First-principles data

1. trigonal NbWS₃Te (space group P3m1, #156), W(Nb) (q = 0) defect, +0.8% biaxial strain in the (0001) plane of the ordered structure, 24-atom supercell: rev-vdW-DF2 (remark: doubtful) density of states N(E) averaged over approximately E_F ± 0.4 eV 0.335 states/eV per atom
2. tetragonal BiNb₂Ge₂Sb (space group P4mm, #99): PBE+rVV10L density of states N(E) averaged over approximately E_F ± 0.4 eV 0.298 states/eV per atom
3. Ti2CN (space group R-3m), P substituting for N, 14.3% P: DFT-PBEsol density of states N(E) averaged over approximately E_F ± 0.4 eV 0.322 states/eV per atom
4. V3Al (space group Pm-3n), neutral V vacancy, 32-atom cell: DFT-PBE density of states N(E) averaged over approximately E_F ± 0.4 eV 1.328 states/eV per atom
5. Ni3CuAl4 (space group P4/mmm): DFT-PBE density of states N(E) averaged over approximately E_F ± 0.4 eV 0.327 states/eV per atom
6. Cd5In3 (space group P3m1): PBE+D3(BJ) density of states N(E) averaged over approximately E_F ± 0.4 eV 0.387 states/eV per atom
7. ZrTi₃Te₄P₂, Va(Ti) (q = 0) defect (site 2 of 3) in a sheet, 20-atom simulation cell: DFT (LDA) density of states N(E) averaged over approximately E_F ± 0.4 eV 0.522 states/eV per atom
8. rhombohedral SrAg₂Ga (space group R-3m, #166), Ca(Sr) defect, with 25% calcium: PW91 density of states N(E) averaged over approximately E_F ± 0.4 eV 0.478 states/eV per atom
9. η2-AlCu (space group C2/m): DFT-r2SCAN density of states N(E) averaged over approximately E_F ± 0.4 eV 0.179 states/eV per atom
10. Ag4In (space group P-6m2), neutral In vacancy, 40-atom cell: DFT-PBEsol (remark: doubtful) density of states N(E) averaged over approximately E_F ± 0.4 eV 0.252 states/eV per atom
11. Pd (space group Fm-3m), Fe substituting for Pd, 1 in 27: DFT-PBEsol (remark: doubtful) density of states N(E) averaged over approximately E_F ± 0.4 eV 1.681 states/eV per atom
12. YSe (space group I4/mmm), P substituting for Se, under -2.4% of biaxial strain in the (001) plane, 1 in 16: DFT-r2SCAN density of states N(E) averaged over approximately E_F ± 0.4 eV 0.447 states/eV per atom
13. CsCl-type CaHg, Ga(Hg) defect, 1 out of 16: DFT-PBEsol density of states N(E) averaged over approximately E_F ± 0.4 eV 0.593 states/eV per atom
14. orthorhombic Y₂Re₄SiGeC₂ (space group Amm2, #38): PW91 density of states N(E) averaged over approximately E_F ± 0.4 eV 0.537 states/eV per atom
15. tetragonal Sn₃CuO₄ (space group P4mm, #99): PBE+D3(BJ) density of states N(E) averaged over approximately E_F ± 0.4 eV 0.193 states/eV per atom
16. cubic Zn₄Se₃S (space group Pm-3m, #221): DFT (LDA) density of states N(E) averaged over approximately E_F ± 0.4 eV 0.315 states/eV per atom, maximum zone-centre vibrational frequency of the computational cell 202.6 cm^-1
17. PtNiCu6 (space group P4/mmm), Ga substituting for Ni, 1 in 4: DFT-r2SCAN density of states N(E) averaged over approximately E_F ± 0.4 eV 0.359 states/eV per atom
18. Nb₂SnPtS₈, 2D slab: WC density of states N(E) averaged over approximately E_F ± 0.4 eV 0.438 states/eV per atom
19. trigonal TaWSSe₃ (space group P3m1, #156), Seᵢ (q = 0) defect, 24-atom simulation cell: PBE+D3(BJ) density of states N(E) averaged over approximately E_F ± 0.4 eV 0.156 states/eV per atom
20. cubic TaNb₃C₄ (space group Pm-3m, #221), Va(Ta) (q = 0) defect, 32-atom simulation cell: DFT-r2SCAN density of states N(E) averaged over approximately E_F ± 0.4 eV 0.320 states/eV per atom
21. hexagonal NbMoSe₂Te₂ (space group P-6m2, #187), Sb(Nb) defect, 1 out of 4: DFT-r2SCAN (remark: doubtful) density of states N(E) averaged over approximately E_F ± 0.4 eV 0.296 states/eV per atom
22. tetragonal VAl (space group P4/mmm, #123), Ga(Al) defect, with 25% gallium: DFT-r2SCAN density of states N(E) averaged over approximately E_F ± 0.4 eV 0.659 states/eV per atom
23. cubic Hf₄CN₃ (space group Pm-3m, #221), S(N) defect, 1 out of 12: AM05 density of states N(E) averaged over approximately E_F ± 0.4 eV 0.280 states/eV per atom
24. SnSiGe2 (space group P3m1), Sc substituting for Sn, 1 in 9: DFT (LDA) density of states N(E) averaged over approximately E_F ± 0.4 eV 0.138 states/eV per atom